When a surface Ru atom (bonded to H and 9 Ru, and to C of the adsorbate; level with the adsorbate-free surface's top heavy atom; one of 3 alike) beside reacted RuCp2 (split into C10H9Ru (on Ru) and H (on Ru)) on adsorbate-free Ru (0001) facet (surface coverage 0.99 nm⁻²) is calculated with r²SCAN ΔSCF on r²SCAN+rVV10 geometries (remark: its lab check passed, but had no case like this; other products may be lower), the Ru 3d5/2 core-level binding energy (CLBE, Fermi-level reference, aligned to one measured peak) is 279.80 eV, the Ru 3d5/2 core-level shift with respect to the substrate line is -0.20 eV, the initial-state contribution to the substrate-referenced ruthenium 3d5/2 binding-energy shift is -0.18 eV and the relaxation contribution to the Ru 3d5/2 chemical shift with respect to the substrate peak is -0.02 eV.
When a surface Ru atom (bonded to 6 Al and 4 Ru, and to C and Al of the adsorbate; 0.2 Å above the adsorbate-free surface's top heavy atom) beside intact adsorbed AlMe2(OiPr) on bare RuAl(110) (coverage 1.00 per nm²) is calculated with RPBE ΔSCF on r²SCAN+rVV10 geometries (remark: its lab check passed, but had no case like this; its calibration, in a metal, may not carry over; at best metastable, as a reacted form is lower), the Ru 3d5/2 core-level binding energy (CLBE, Fermi-level reference, aligned to one measured peak) is 278.89 eV.